Calculated properties

crystal  method  remark  result
Hf2Ni on AlN(000-1)  r2SCAN  -  energy per unit interface area 1.54 J/m²
Pnma Fe3C(110) on Pn-3m SiC2N4(111)  r2SCAN+rVV10  -  shortest interatomic distance across the interface 1.92 Å
In0.125Al0.625Ga0.25N/Al0.375Ga0.625N heterojunction grown on GaN(0001)  HSE06+SOC  this method failed a lab check: barrier for holes  valence band offset ΔE_v (positive if lower in Al0.375Ga0.625N) -0.017 eV
Ga (010)–Mg2SiO4 (100) (olivine type) interface  r2SCAN+rVV10  -  interface distance d_int 1.87 Å
R-3c AlF3(01-12) on P-31m Li2ZrF6(10-10)  r2SCAN+rVV10  -  work per unit area to separate the interface into two free surfaces 0.95 J/m²; shortest interatomic distance across the interface 1.82 Å; interface dipole Δ 2.03 eV
hexagonal Ti2GaN (10-11)/monoclinic B4C (010) junction  r2SCAN+rVV10  -  shortest interatomic distance across the interface 1.53 Å
hexagonal Nb2GaC (10-10)/monoclinic SrBi2O4 (100) junction  r2SCAN+rVV10  this method failed a lab check: work of separation  work per unit area to separate the interface into two free surfaces 0.81 J/m²
cubic InSb (110)/tetragonal MgF2 (110) stack  r2SCAN+rVV10 with HSE06 band edges  -  valence band offset ΔE_v (positive if lower in MgF2) 6.42 eV; conduction band offset ΔE_c (positive if lower in MgF2) -3.12 eV
Ta2C/H-terminated diamond (110) stack  r2SCAN  -  energy per unit interface area 1.73 J/m²
tetragonal CuInTe2 (110)/tetragonal InGaSb2 (112) [zincblende (110)] junction, lattice match 2  r2SCAN+rVV10  -  reversible work per unit area to separate the interface into two free surfaces 1.03 J/m²; shortest interatomic distance across the interface 2.54 Å; interface dipole Δ 0.09 eV
P6/mmm LaZn5(11-21) on Pnma SrCaSi(100)  r2SCAN+rVV10  -  shortest interatomic distance across the interface 2.57 Å; interface dipole Δ 1.92 eV
TiN(001) on HfSiO4(100) (zircon structure)  r2SCAN+rVV10  -  interface distance d_int 2.09 Å
RhTe/c-BN (110) stack  r2SCAN with HSE06 band edges  this method failed its lab check  E_c − E_F at the interface 2.74 eV; E_F − E_v at the interface 3.04 eV
cubic ZrN (100)/cubic Sc2O3 (100) junction  r2SCAN+rVV10  this method failed a lab check: work of separation  work per unit area to separate the interface into two free surfaces 1.02 J/m²
P-4m2 InGaAs2(112) [zincblende (110)] on Ia-3 La2O3(110)  r2SCAN+rVV10  -  work per unit area to separate the interface into two free surfaces 1.20 J/m²; shortest interatomic distance across the interface 1.91 Å; interface dipole Δ 2.81 eV
Pt3Si on GaN(0001)  r2SCAN with HSE06 band edges  this method failed its lab check  E_c − E_F at the interface 1.57 eV; E_F − E_v at the interface 1.58 eV
monoclinic Pb2O3 (100)/tetragonal BaSrTi2O6 (100) [perovskite (110)] junction  r2SCAN+rVV10  -  work per unit area to separate the interface into two free surfaces 0.89 J/m²; shortest interatomic distance across the interface 2.48 Å; interface dipole Δ 0.25 eV
Pt(111) on Pt2Si(101) (ThH2 structure)  r2SCAN+rVV10  -  reversible work per unit area to separate the interface into two free surfaces 3.02 J/m²; work of adhesion (lesser of the work of separation and twice the metal surface energy) 3.02 J/m²; Young–Dupré contact angle 64 deg; interface distance d_int 2.15 Å
film of Y0.7La0.3O1.09N0.27 on Si  r2SCAN with hybrid band edges  a learned potential made the glass; this method failed its lab check  conduction band offset ΔE_c (positive if lower in Si) 1.374 eV; valence band offset ΔE_v (positive if lower in Y0.7La0.3O1.09N0.27) 1.248 eV
Mg(0001) on RuSi(110) (caesium chloride structure)  r2SCAN+rVV10  -  reversible work per unit area to separate the interface into two free surfaces 2.18 J/m²; work of adhesion (lesser of the work of separation and twice the metal surface energy) 1.33 J/m²; Young–Dupré contact angle 0 deg; interface distance d_int 2.33 Å
Fddd TiSi2(010) on P-3m1 Ba5Ta4O15(0001)  r2SCAN+rVV10 with HSE06 band edges  this method failed a lab check: a barrier's change between two metals on one substrate  E_c − E_F at the interface 0.20 eV; E_F − E_v at the interface 4.14 eV
orthorhombic SrIn2O4 (100)/trigonal Pd3P2S8 (0001) junction  r2SCAN+rVV10  -  work per unit area to separate the interface into two free surfaces 0.30 J/m²; shortest interatomic distance across the interface 1.93 Å; interface dipole Δ -1.82 eV
film of Al0.9Ga0.1O1.5 on GaN  r2SCAN with hybrid band edges  a learned potential made the glass; this method failed a lab check: barrier for electrons  conduction band offset ΔE_c (positive if lower in GaN) 2.338 eV
CuAu (101)–Al2O3 (0001) (corundum structure) interface  r2SCAN+rVV10  this method failed a lab check: a work of adhesion's change between two substrates  reversible work per unit area to separate the interface into two free surfaces 1.18 J/m²; work of adhesion (lesser of the work of separation and twice the metal surface energy) 1.18 J/m²; Young–Dupré contact angle 99 deg
ZrZn/CdS (10-10) stack  r2SCAN with HSE06 band edges  this method failed its lab check  E_c − E_F at the interface 0.16 eV; E_F − E_v at the interface 2.00 eV
Ti5Si3/Si (111) stack, with Ba segregation  r2SCAN with HSE06 band edges  this method failed its lab check  E_c − E_F at the interface 0.13 eV; E_F − E_v at the interface 0.99 eV
cubic TiW (110) [bcc (110)]/monoclinic Bi2In4S9 (001) junction  r2SCAN+rVV10  this method failed a lab check: work of separation  work per unit area to separate the interface into two free surfaces 3.26 J/m²
Nb3Ge/ZnS (110) stack  r2SCAN with HSE06 band edges  this method failed its lab check  E_c − E_F at the interface 1.41 eV; E_F − E_v at the interface 1.95 eV
HfSiO4–IrMo interface  r2SCAN  a learned potential made the glass  separated-electrode WF 4.282 eV; unrelaxed work of separation 1.674 J/m²
Ni (001)–CaCO3 (10−14) (calcite type) interface  r2SCAN+rVV10 with HSE06 band edges  -  E_c − E_F at the interface 3.46 eV
1L-MoS2/1L-ZrS3  r2SCAN+rVV10 with HSE06 band edges  this method failed a lab check: barrier for holes  valence band offset ΔE_v (positive if lower in MoS2) -0.377 eV
Fm-3m YB12(110) on P2/c InNbO4(110)  r2SCAN+rVV10 with HSE06 band edges  this method failed a lab check: a barrier's change between two metals on one substrate  E_c − E_F at the interface 1.32 eV; E_F − E_v at the interface 3.55 eV